Simulation summary

DFT-PBEsol predicts that the AlCu2Au (110) surface (No. 47) (thickness t = 4.4 Å) has a density of electronic states g(E) within roughly 0.2 eV on either side of the Fermi level of 0.310 states/eV per atom.
revPBE predicts that the (111) face of praseodymium (Pr) (No. 225) (thickness t = 5.2 Å) has a density of electronic states g(E) within roughly 0.2 eV on either side of the Fermi level of 6.064 states/eV per atom, a spin polarisation near the Fermi level of 77.62 % and a max. atomic spin moment m_s of 2.236 μB.
optB88-vdW gives InPd2Lu2 (No. 127) (remark: doubtful: the k-mesh, or the interpolation on it, may be too coarse) a density of electronic states g(E) within roughly 0.2 eV on either side of the Fermi level of 0.568 states/eV per atom.
DFT-r2SCAN predicts that the (0001) surface of Ni3Sn (P63/mmc) (6.3 Å film) (remark: doubtful) has a density of electronic states g(E) within roughly 0.2 eV on either side of the Fermi level of 0.991 states/eV per atom.
r2SCAN+rVV10 gives the (10-11) face of trinickel disulphide (Ni3S2) (No. 155) (thickness t = 8.1 Å) a density of electronic states g(E) within roughly 0.2 eV on either side of the Fermi level of 0.580 states/eV per atom.
DFT (LDA) gives the ZrHf2C3 (001) surface (No. 71) (thickness t = 19.5 Å) a density of electronic states g(E) within roughly 0.2 eV on either side of the Fermi level of 0.290 states/eV per atom.
DFT-PBEsol gives Ti2CrN3 (Immm) a density of electronic states g(E) within roughly 0.2 eV on either side of the Fermi level of 0.359 states/eV per atom, a spin polarisation near the Fermi level of -20.93 %, a shear modulus (VRH average) of 179.2 GPa, a VRH-averaged elastic modulus E of 445.9 GPa, a max. atomic spin moment m_s of 1.766 μB and a Poisson's ratio (Voigt–Reuss–Hill average) of 0.244.
DFT-r2SCAN gives the (101) face of strontium iron arsenide (SrFe2As2) (No. 139) (thickness t = 11.3 Å) a density of electronic states g(E) within roughly 0.2 eV on either side of the Fermi level of 0.541 states/eV per atom, a spin polarisation near the Fermi level of 4.73 % and a max. atomic spin moment m_s of 2.702 μB.
DFT-PBE gives the (311) face of elemental rhodium (Rh) (No. 225) (thickness t = 8.0 Å) a density of electronic states g(E) within roughly 0.2 eV on either side of the Fermi level of 1.737 states/eV per atom.
vdW-DF-cx predicts that the HfTiCrN3 (010) surface (No. 44) (thickness t = 6.5 Å) has a density of electronic states g(E) within roughly 0.2 eV on either side of the Fermi level of 0.405 states/eV per atom, a spin polarisation near the Fermi level of -4.52 % and a max. atomic spin moment m_s of 2.981 μB.
PBE+SOC gives the IrAl (11-20) surface (No. 166) (thickness t = 5.6 Å) (remark: doubtful) a density of electronic states g(E) within roughly 0.2 eV on either side of the Fermi level of 0.857 states/eV per atom.
r2SCAN+D4 gives the Mg2BaN2 (110) surface (No. 10) (thickness t = 8.0 Å) a density of electronic states g(E) within roughly 0.2 eV on either side of the Fermi level of 0.151 states/eV per atom.
DFT-r2SCAN gives the (11-20) surface of L11 NiCu (R-3m) (4.9 Å film) a density of electronic states g(E) within roughly 0.2 eV on either side of the Fermi level of 0.809 states/eV per atom, a spin polarisation near the Fermi level of -53.38 % and a max. atomic spin moment m_s of 0.741 μB.
DFT-PBE gives Al2NiCo (No. 51) a density of electronic states g(E) within roughly 0.2 eV on either side of the Fermi level of 0.551 states/eV per atom.
DFT-PBEsol predicts that the (0001) face of diiron trioxide (Fe2O3) (No. 167) (thickness t = 6.6 Å) has a density of electronic states g(E) within roughly 0.2 eV on either side of the Fermi level of 0.788 states/eV per atom, a spin polarisation near the Fermi level of -92.67 % and a max. atomic spin moment m_s of 3.445 μB.
r2SCAN+rVV10 gives the cubic scandium dodecaboride (001) surface (thickness t = 11.1 Å) a density of electronic states g(E) within roughly 0.2 eV on either side of the Fermi level of 0.146 states/eV per atom.
DFT-PBE gives the B31 rhodium monogermanide (100) surface (thickness t = 5.7 Å) (remark: doubtful) a density of electronic states g(E) within roughly 0.2 eV on either side of the Fermi level of 0.609 states/eV per atom.
DFT-PBE gives the (11-20) face of distrontium nitride (Sr2N) (No. 166) (thickness t = 3.8 Å) (remark: doubtful: the average over energy may be far from the value at the Fermi level itself, and can even change the other way) a density of electronic states g(E) within roughly 0.2 eV on either side of the Fermi level of 0.370 states/eV per atom.
DFT-PBE gives Cu3InO2 (No. 166) a density of electronic states g(E) within roughly 0.2 eV on either side of the Fermi level of 0.079 states/eV per atom.
DFT-PBEsol predicts that the GaLi2PTe (110) surface (No. 123) (thickness t = 5.1 Å) has a density of electronic states g(E) within roughly 0.2 eV on either side of the Fermi level of 0.534 states/eV per atom.
DFT (LDA) gives the PbSiGe2 (11-20) surface (No. 160) (thickness t = 12.7 Å) a density of electronic states g(E) within roughly 0.2 eV on either side of the Fermi level of 0.315 states/eV per atom.
DFT (LDA) gives the PdCo2 (11-20) surface (No. 164) (thickness t = 5.1 Å) a density of electronic states g(E) within roughly 0.2 eV on either side of the Fermi level of 1.031 states/eV per atom, a spin polarisation near the Fermi level of -72.79 % and a max. atomic spin moment m_s of 1.907 μB.
rev-vdW-DF2 gives Fe2PBr (No. 99) a density of electronic states g(E) within roughly 0.2 eV on either side of the Fermi level of 0.683 states/eV per atom, a ⟨v_F⟩ of 2.468 10⁵ m/s, a spin polarisation near the Fermi level of -23.72 % and a max. atomic spin moment m_s of 2.119 μB.
DFT-PBE predicts that AlCoMnSi (No. 216) (remark: doubtful) has a density of electronic states g(E) within roughly 0.2 eV on either side of the Fermi level of 0.724 states/eV per atom.
DFT (LDA) gives the NbTaC2 (11-20) surface (No. 187) (thickness t = 3.7 Å) a density of electronic states g(E) within roughly 0.2 eV on either side of the Fermi level of 0.309 states/eV per atom.
RPBE predicts that WMoN2 (Pmm2) has a density of electronic states g(E) within roughly 0.2 eV on either side of the Fermi level of 0.522 states/eV per atom.
DFT-PBE gives the (11-20) surface of WC-type TaC (P-6m2) (7.6 Å film) (remark: doubtful) a density of electronic states g(E) within roughly 0.2 eV on either side of the Fermi level of 0.363 states/eV per atom.
LDA (VWN) predicts that the rocksalt indium mononitride (001) surface (No. 225) (thickness t = 11.6 Å) has a density of electronic states g(E) within roughly 0.2 eV on either side of the Fermi level of 0.178 states/eV per atom.
DFT-PBE predicts that a sheet of TiSnS4 (P2/m) (2 layers) (remark: doubtful) has a density of electronic states g(E) within roughly 0.2 eV on either side of the Fermi level of 0.143 states/eV per atom.
DFT-PBE gives PtSSe (No. 164) (remark: doubtful) a density of electronic states g(E) within roughly 0.2 eV on either side of the Fermi level of 0.155 states/eV per atom.
DFT-PBEsol gives the (11-20) surface of HfMoN2 (P-6m2) (4.5 Å film) a density of electronic states g(E) within roughly 0.2 eV on either side of the Fermi level of 0.586 states/eV per atom.
In the lab, Fe (Im-3m) shows an ordered moment of 2.18 μB (for Fe, net of 3d and 4s parts, neutron diffraction). DFT-PBEsol predicts that bcc Fe (Im-3m) has a density of electronic states g(E) within roughly 0.2 eV on either side of the Fermi level of 0.951 states/eV per atom, a ⟨v_F⟩ of 4.142 10⁵ m/s, a spin polarisation near the Fermi level of 44.73 % and a max. atomic spin moment m_s of 2.111 μB.